Computed values

| crystal | space group | method | result |
|---|---|---|---|
| La-Pd-Zn compound La₄Pd₃Zn | Pmm2, No. 25 | r2SCAN meta-GGA | reflection dip wavelength λ_dip 400 nm; reflectance at the local minimum of the reflection spectrum 41 % |
| CuBeF5 | C2/c | r2SCAN shifted to the HSE06 gap | refractive index along the b axis at 589 nm 1.65; refractive index at 589 nm at 28° to the c axis 1.72; principal refractive index at 589 nm (58° from a) 1.85 |